Relaxed structures from a DFT study of W on Si's site at the 90° Shockley partial in Si (Fd-3m)

They can include metastable forms and reference structures, such as a clean host or a free molecule. Learned potentials proposed many of the starting structures, and made any amorphous part.

The defect in the dipole's cell (Si575W, charge +2), relaxed in r2SCAN:
576
Lattice="18.8602 -18.9094 0.0129 21.0645 18.9094 -0.0214 0 0 15.3992" pbc="T T T"
Si 21.824 -15.348 0.014
Si 21.734 -12.991 0.013
Si 17.282 -12.209 0.009
Si 23.92 -12.163 0.015
Si 10.547 -9.872 0.008
Si 17.258 -9.843 0.01
Si 23.898 -9.821 0.016
Si 19.487 -9.056 0.013
Si 19.52 -6.696 0.017
Si 26.128 -6.704 0.021
Si 8.262 -5.881 0.006
Si 15.071 -5.899 0.008
Si 21.75 -5.904 0.019
Si 28.336 -5.945 0.044
Si 15.17 -3.532 0.011
Si 21.856 -3.548 0.022
Si 3.676 -2.756 0.011
Si 17.445 -2.758 0.017
Si 24.093 -2.753 0.029
Si 17.744 -0.41 0.025
Si 24.35 -0.404 0.013
Si 1.068 0.397 0.01
Si 19.983 0.401 0.015
Si 20.26 2.75 0.018
Si 7.337 2.792 0.001
Si 26.997 2.758 0.015
Si 13.746 2.893 0.022
Si 29.333 3.391 0.013
Si 15.958 3.599 0.015
Si 22.507 3.55 0.022
Si 29.361 5.803 0.007
Si 16.021 5.933 0.014
Si 22.619 5.909 0.012
Si 31.601 6.632 -0.014
Si 18.229 6.709 0.008
Si 24.861 6.687 0.018
Si 11.648 9.064 -0.003
Si 18.253 9.056 0.003
Si 24.895 9.053 0.005
Si 13.858 9.809 0.023
Si 20.46 9.849 -0.002
Si 27.132 9.829 0.01
Si 20.425 12.205 -0.012
Si 27.106 12.206 -0.004
Si 22.633 12.997 -0.012
Si 28.402 -3.602 0.086
Si 30.603 -2.884 0.14
Si 3.337 -0.397 0.07
Si 7.625 0.429 0.07
Si 26.597 0.429 0.074
Si 13.843 12.138 0.055
Si 13.355 0.611 0.271
Si 31.029 -0.608 0.504
Si 11.137 0.615 1.258
Si 33.248 -0.594 1.577
Si 11.723 -3.424 1.808
Si 37.652 0.396 1.849
Si 10.578 2.867 1.763
Si 16.304 -16.149 1.915
Si 18.51 -15.349 1.929
Si 18.414 -12.992 1.931
Si 25.021 -12.96 1.925
Si 13.892 -12.258 1.927
Si 20.623 -12.202 1.935
Si 13.892 -9.865 1.924
Si 20.594 -9.845 1.936
Si 27.187 -9.823 1.916
Si 16.133 -9.065 1.937
Si 29.405 -9.102 1.934
Si 9.434 -9.042 1.935
Si 22.803 -9.046 1.942
Si 29.408 -6.783 1.947
Si 16.169 -6.688 1.943
Si 22.833 -6.695 1.945
Si 9.438 -6.636 1.926
Si 18.418 -5.91 1.944
Si 25.047 -5.914 1.943
Si 11.691 -5.824 1.868
Si 4.831 -3.534 1.941
Si 33.733 -2.869 1.893
Si 20.776 -2.752 1.949
Si 14.063 -2.701 1.916
Si 23.273 0.41 1.94
Si 16.972 2.75 1.945
Si 4.069 2.761 1.929
Si 23.608 2.756 1.946
Si 32.724 3.381 1.905
Si 19.197 3.545 1.947
Si 6.222 3.607 1.904
Si 12.712 3.729 1.926
Si 32.716 5.797 1.906
Si 19.301 5.901 1.936
Si 25.984 5.894 1.942
Si 12.736 6.037 1.935
Si 28.255 6.622 1.949
Si 14.954 6.728 1.937
Si 21.524 6.698 1.938
Si 8.34 6.764 1.867
Si 28.272 9.025 1.93
Si 14.962 9.054 1.944
Si 21.56 9.059 1.927
Si 17.157 9.846 1.926
Si 23.783 9.849 1.928
Si 17.123 12.189 1.916
Si 23.758 12.214 1.918
Si 19.311 12.992 1.91
Si 25.982 13.008 1.921
Si 19.203 15.344 1.891
Si 21.389 16.147 1.897
Si 21.041 18.502 1.889
Si 31.603 -6.028 2.01
Si 25.139 -3.563 1.955
Si 18.524 -3.547 1.951
Si 27.349 -2.788 1.995
Si 7.056 -2.704 1.953
Si 14.536 -0.373 2.019
Si 21.022 -0.398 1.952
Si 27.588 -0.431 1.984
Si 4.468 0.414 1.992
Si 16.758 0.397 1.977
Si 30.379 2.633 2.011
Si 25.891 3.526 1.961
Si 31.585 -3.708 2.065
Si 6.783 -0.339 2.104
Si 29.801 0.323 2.261
Si 11.236 -0.342 3.467
Si 34.228 0.338 3.595
Si 36.543 -0.416 3.739
Si 9.466 3.681 3.697
Si 15.061 -13.011 3.846
Si 26.087 -9.074 3.847
Si 12.78 -9.03 3.842
Si 12.797 -6.63 3.824
Si 34.811 -3.601 3.842
Si 10.661 -2.649 3.755
Si 1.07 0.402 3.817
Si 33.981 2.703 3.799
Si 13.686 2.783 3.833
Si 36.204 3.532 3.815
Si 9.449 6.006 3.769
Si 31.611 6.636 3.842
Si 18.243 9.036 3.846
Si 20.449 9.84 3.849
Si 20.417 12.197 3.835
Si 27.15 12.251 3.841
Si 16.022 12.963 3.843
Si 22.622 12.99 3.838
Si 22.512 15.346 3.826
Si 18.103 16.151 3.812
Si 19.634 -16.146 3.854
Si 21.823 -15.345 3.863
Si 21.728 -12.994 3.86
Si 17.285 -12.215 3.855
Si 23.921 -12.197 3.859
Si 10.551 -9.868 3.856
Si 23.888 -9.854 3.861
Si 17.262 -9.849 3.857
Si 19.488 -9.062 3.861
Si 19.523 -6.702 3.865
Si 26.095 -6.747 3.863
Si 28.308 -6.045 3.865
Si 15.061 -5.87 3.867
Si 21.747 -5.906 3.868
Si 8.325 -5.803 3.859
Si 28.337 -3.739 3.889
Si 21.852 -3.551 3.872
Si 15.136 -3.494 3.877
Si 8.31 -3.387 3.851
Si 3.65 -2.764 3.854
Si 24.076 -2.758 3.874
Si 17.434 -2.745 3.881
Si 3.311 -0.405 3.854
Si 17.728 -0.396 3.946
Si 24.297 -0.404 3.874
Si 13.434 0.425 3.91
Si 19.996 0.4 3.914
Si 26.506 0.387 3.864
Si 26.99 2.712 3.901
Si 20.272 2.751 3.875
Si 7.291 2.893 3.856
Si 15.905 3.545 3.864
Si 22.52 3.548 3.874
Si 29.36 5.823 3.906
Si 15.999 5.895 3.86
Si 22.631 5.911 3.863
Si 18.211 6.686 3.857
Si 24.875 6.695 3.865
Si 11.642 6.77 3.857
Si 11.642 9.09 3.865
Si 24.913 9.07 3.853
Si 13.863 9.802 3.872
Si 27.156 9.855 3.851
Si 13.853 12.123 3.894
Si 30.476 -2.888 3.994
Si 29.326 3.425 3.961
Si 7.697 0.603 4.12
Si 29.93 -0.635 4.464
Si 9.902 0.606 5.124
Si 27.753 -0.621 5.558
Si 33.435 -0.426 5.645
Si 10.442 2.85 5.63
Si 11.713 -3.433 5.74
Si 37.672 0.397 5.67
Si 8.354 6.745 5.718
Si 19.212 15.347 5.741
Si 21.082 18.511 5.722
Si 16.293 -16.152 5.766
Si 18.503 -15.356 5.78
Si 18.41 -12.997 5.783
Si 25.019 -12.946 5.798
Si 13.944 -12.203 5.773
Si 20.62 -12.208 5.787
Si 20.588 -9.852 5.789
Si 13.919 -9.827 5.766
Si 27.195 -9.831 5.766
Si 22.796 -9.06 5.786
Si 29.4 -9.067 5.8
Si 9.434 -9.045 5.783
Si 16.155 -9.046 5.781
Si 16.187 -6.679 5.783
Si 22.821 -6.714 5.793
Si 29.404 -6.744 5.808
Si 9.437 -6.643 5.782
Si 31.614 -6.018 5.823
Si 18.434 -5.905 5.791
Si 25.031 -5.943 5.788
Si 11.685 -5.83 5.762
Si 25.1 -3.608 5.799
Si 4.815 -3.548 5.771
Si 18.546 -3.547 5.797
Si 27.307 -2.893 5.795
Si 33.712 -2.789 5.751
Si 7.025 -2.706 5.766
Si 14.023 -2.695 5.824
Si 20.8 -2.748 5.805
Si 21.087 -0.4 5.831
Si 4.3 0.407 5.809
Si 23.334 0.409 5.827
Si 16.956 2.746 5.794
Si 4.07 2.772 5.776
Si 23.612 2.759 5.807
Si 19.189 3.54 5.793
Si 25.884 3.532 5.808
Si 32.864 3.516 5.761
Si 6.23 3.628 5.799
Si 12.656 3.582 5.76
Si 12.703 5.928 5.768
Si 19.297 5.899 5.783
Si 25.981 5.9 5.797
Si 32.788 5.888 5.762
Si 14.92 6.68 5.782
Si 21.523 6.694 5.784
Si 28.24 6.659 5.809
Si 14.949 9.015 5.786
Si 28.265 9.048 5.785
Si 21.558 9.054 5.774
Si 17.149 9.815 5.768
Si 23.782 9.842 5.775
Si 17.13 12.159 5.75
Si 23.751 12.207 5.763
Si 19.311 12.99 5.757
Si 25.974 12.996 5.763
Si 21.399 16.151 5.751
Si 31.598 -3.698 5.857
Si 6.514 -0.373 5.877
Si 16.595 0.405 5.866
Si 30.642 2.688 5.861
Si 14.27 -0.335 5.957
Si 31.259 0.384 6.067
Si 9.807 -0.373 7.31
Si 34.82 -3.637 7.646
Si 10.409 -2.68 7.596
Si 36.712 -0.411 7.637
Si 26.867 0.361 7.576
Si 34.504 0.381 7.552
Si 9.461 3.674 7.59
Si 9.44 5.999 7.645
Si 19.633 -16.148 7.708
Si 21.823 -15.348 7.714
Si 15.074 -12.99 7.705
Si 21.734 -12.99 7.712
Si 17.296 -12.198 7.711
Si 23.92 -12.162 7.714
Si 10.554 -9.857 7.71
Si 17.267 -9.833 7.712
Si 23.899 -9.82 7.713
Si 12.791 -9.048 7.693
Si 19.495 -9.049 7.715
Si 26.108 -9.041 7.692
Si 12.819 -6.663 7.674
Si 19.529 -6.688 7.721
Si 26.132 -6.701 7.709
Si 8.262 -5.881 7.705
Si 15.076 -5.894 7.709
Si 21.761 -5.897 7.722
Si 28.341 -5.935 7.732
Si 28.406 -3.589 7.746
Si 8.184 -3.507 7.694
Si 15.174 -3.528 7.711
Si 21.876 -3.539 7.737
Si 3.676 -2.755 7.711
Si 17.45 -2.755 7.718
Si 24.123 -2.742 7.729
Si 17.754 -0.408 7.733
Si 24.515 -0.407 7.702
Si 1.063 0.397 7.713
Si 19.999 0.401 7.728
Si 27.062 2.721 7.7
Si 34.019 2.717 7.689
Si 7.334 2.792 7.7
Si 20.265 2.751 7.721
Si 13.743 2.893 7.721
Si 29.373 3.424 7.748
Si 22.513 3.549 7.725
Si 15.954 3.6 7.714
Si 36.228 3.555 7.687
Si 29.379 5.828 7.723
Si 16.019 5.934 7.711
Si 22.62 5.908 7.714
Si 11.644 6.741 7.689
Si 18.227 6.711 7.706
Si 24.863 6.685 7.716
Si 31.62 6.652 7.689
Si 11.647 9.066 7.696
Si 18.252 9.057 7.698
Si 24.896 9.053 7.705
Si 13.864 9.795 7.709
Si 27.132 9.833 7.708
Si 20.458 9.853 7.696
Si 13.858 12.119 7.715
Si 20.425 12.208 7.685
Si 27.105 12.209 7.694
Si 16.037 12.936 7.668
Si 22.632 13.001 7.688
Si 22.531 15.359 7.681
Si 18.112 16.137 7.668
Si 30.621 -2.884 7.814
Si 3.333 -0.396 7.771
Si 7.62 0.428 7.767
Si 13.348 0.611 7.969
Si 31.122 -0.625 8.204
Si 11.131 0.615 8.957
Si 33.312 -0.607 9.302
Si 11.721 -3.423 9.507
Si 10.576 2.867 9.462
Si 16.315 -16.146 9.628
Si 18.52 -15.344 9.635
Si 18.42 -12.986 9.635
Si 25.023 -12.955 9.625
Si 13.906 -12.245 9.63
Si 20.631 -12.195 9.636
Si 13.899 -9.855 9.626
Si 20.602 -9.838 9.638
Si 27.191 -9.815 9.613
Si 16.139 -9.058 9.639
Si 29.408 -9.095 9.638
Si 9.435 -9.037 9.637
Si 22.815 -9.037 9.641
Si 29.424 -6.766 9.629
Si 16.173 -6.682 9.645
Si 22.844 -6.685 9.648
Si 9.438 -6.633 9.626
Si 18.422 -5.905 9.645
Si 25.072 -5.908 9.642
Si 11.691 -5.822 9.568
Si 4.831 -3.532 9.641
Si 33.764 -2.895 9.585
Si 14.06 -2.701 9.614
Si 20.781 -2.746 9.649
Si 21.081 -0.397 9.648
Si 23.371 0.399 9.615
Si 37.683 0.401 9.597
Si 4.071 2.764 9.629
Si 16.969 2.753 9.644
Si 23.63 2.751 9.638
Si 32.765 3.413 9.617
Si 19.194 3.549 9.644
Si 25.917 3.504 9.634
Si 6.224 3.61 9.604
Si 12.711 3.727 9.626
Si 32.732 5.821 9.611
Si 19.299 5.904 9.633
Si 25.994 5.881 9.63
Si 12.736 6.035 9.634
Si 14.954 6.728 9.636
Si 21.522 6.702 9.634
Si 8.343 6.767 9.568
Si 28.271 9.037 9.63
Si 14.964 9.053 9.638
Si 21.558 9.062 9.625
Si 17.159 9.842 9.623
Si 23.782 9.851 9.625
Si 17.126 12.185 9.611
Si 23.757 12.216 9.617
Si 19.315 12.99 9.612
Si 25.981 13.011 9.62
Si 19.208 15.34 9.597
Si 21.394 16.148 9.605
Si 21.062 18.505 9.614
Si 31.639 -6.082 9.678
Si 31.618 -3.776 9.705
Si 25.146 -3.556 9.677
Si 18.527 -3.541 9.653
Si 27.38 -2.78 9.682
Si 7.056 -2.704 9.652
Si 14.531 -0.373 9.716
Si 27.649 -0.425 9.685
Si 4.468 0.416 9.692
Si 16.75 0.4 9.673
Si 30.447 2.649 9.74
Si 28.255 6.639 9.65
Si 6.783 -0.338 9.803
Si 30.079 0.296 10.027
Si 11.234 -0.341 11.165
Si 34.189 0.308 11.351
Si 9.467 3.681 11.398
Si 12.778 -9.031 11.543
Si 26.125 -9.039 11.549
Si 12.795 -6.631 11.524
Si 34.811 -3.619 11.547
Si 10.66 -2.648 11.454
Si 36.525 -0.423 11.463
Si 1.09 0.409 11.533
Si 33.974 2.682 11.517
Si 13.686 2.782 11.532
Si 36.199 3.522 11.523
Si 9.45 6.007 11.469
Si 31.607 6.638 11.544
Si 18.242 9.038 11.547
Si 24.913 9.067 11.545
Si 20.449 9.84 11.549
Si 20.417 12.196 11.539
Si 27.149 12.255 11.541
Si 16.03 12.949 11.543
Si 22.623 12.988 11.54
Si 22.515 15.345 11.53
Si 18.102 16.146 11.517
Si 19.645 -16.138 11.56
Si 21.835 -15.333 11.565
Si 15.055 -13.019 11.551
Si 21.74 -12.978 11.562
Si 17.282 -12.218 11.558
Si 23.939 -12.176 11.56
Si 10.55 -9.867 11.558
Si 17.26 -9.852 11.559
Si 23.911 -9.822 11.563
Si 19.488 -9.062 11.562
Si 19.523 -6.703 11.565
Si 26.14 -6.688 11.569
Si 28.387 -5.997 11.575
Si 15.057 -5.87 11.566
Si 21.75 -5.905 11.569
Si 8.325 -5.801 11.56
Si 21.842 -3.552 11.574
Si 28.417 -3.634 11.627
Si 15.131 -3.493 11.575
Si 8.31 -3.386 11.551
Si 3.653 -2.764 11.557
Si 24.069 -2.755 11.58
Si 30.716 -2.842 11.644
Si 17.426 -2.743 11.577
Si 3.324 -0.404 11.562
Si 17.727 -0.395 11.632
Si 24.347 -0.415 11.583
Si 13.431 0.425 11.608
Si 19.999 0.401 11.588
Si 26.584 0.411 11.592
Si 27.007 2.742 11.598
Si 20.273 2.752 11.565
Si 7.292 2.894 11.555
Si 15.904 3.549 11.563
Si 22.522 3.549 11.558
Si 29.357 5.833 11.598
Si 15.997 5.9 11.562
Si 22.63 5.912 11.554
Si 18.21 6.688 11.557
Si 24.876 6.692 11.551
Si 11.644 6.767 11.556
Si 11.646 9.089 11.563
Si 13.869 9.793 11.574
Si 27.154 9.861 11.55
Si 13.861 12.113 11.595
W 28.989 -1.109 11.748
Si 29.334 3.439 11.661
Si 7.699 0.604 11.819
Si 9.904 0.606 12.824
Si 33.168 -0.479 13.307
Si 10.445 2.85 13.33
Si 11.712 -3.433 13.44
Si 33.709 -2.797 13.449
Si 37.667 0.392 13.375
Si 8.357 6.746 13.418
Si 19.207 15.344 13.447
Si 21.081 18.511 13.426
Si 16.292 -16.156 13.47
Si 18.503 -15.355 13.482
Si 18.411 -12.995 13.484
Si 25.022 -12.941 13.499
Si 13.912 -12.236 13.473
Si 20.624 -12.202 13.488
Si 13.902 -9.851 13.465
Si 20.595 -9.844 13.488
Si 27.198 -9.827 13.471
Si 16.141 -9.061 13.48
Si 29.403 -9.072 13.496
Si 9.432 -9.045 13.484
Si 22.808 -9.047 13.487
Si 16.177 -6.69 13.481
Si 22.836 -6.695 13.492
Si 29.417 -6.742 13.533
Si 9.436 -6.643 13.482
Si 31.628 -6.041 13.533
Si 18.424 -5.912 13.488
Si 25.058 -5.917 13.495
Si 11.684 -5.831 13.462
Si 18.531 -3.552 13.491
Si 25.122 -3.572 13.491
Si 4.817 -3.549 13.473
Si 20.78 -2.751 13.499
Si 7.027 -2.706 13.467
Si 14.021 -2.696 13.523
Si 21.063 -0.401 13.504
Si 30.775 0.104 13.525
Si 4.311 0.409 13.513
Si 23.3 0.416 13.498
Si 30.56 2.535 13.522
Si 16.957 2.746 13.491
Si 4.075 2.775 13.478
Si 23.599 2.765 13.494
Si 32.789 3.438 13.459
Si 19.19 3.54 13.486
Si 25.867 3.548 13.499
Si 6.234 3.631 13.499
Si 12.659 3.581 13.459
Si 32.748 5.833 13.46
Si 12.706 5.926 13.467
Si 19.298 5.899 13.482
Si 25.973 5.91 13.488
Si 14.921 6.684 13.488
Si 21.524 6.692 13.48
Si 28.234 6.663 13.503
Si 14.947 9.022 13.498
Si 21.558 9.053 13.473
Si 28.262 9.05 13.482
Si 17.15 9.815 13.473
Si 23.783 9.838 13.472
Si 17.125 12.158 13.462
Si 23.753 12.203 13.462
Si 19.309 12.987 13.461
Si 25.975 12.996 13.464
Si 21.396 16.149 13.452
Si 31.596 -3.727 13.589
Si 27.348 -2.823 13.555
Si 27.625 -0.457 13.594
Si 6.522 -0.372 13.58
Si 16.594 0.405 13.556
Si 14.27 -0.335 13.653
Si 9.812 -0.372 15.011
Si 34.375 0.343 15.174
Si 10.411 -2.68 15.297
Si 36.626 -0.415 15.294
Si 9.463 3.674 15.289
Si 9.441 5.998 15.346
Si 19.634 -16.149 15.406
Si 15.057 -13.008 15.401
Si 12.783 -9.058 15.392
Si 26.105 -9.043 15.395
Si 12.815 -6.671 15.372
Si 34.8 -3.634 15.364
Si 8.185 -3.507 15.395
Si 33.981 2.687 15.374
Si 36.198 3.536 15.379
Si 11.646 6.739 15.385
Si 16.027 12.941 15.377
Si 22.531 15.356 15.379
Si 18.092 16.14 15.361
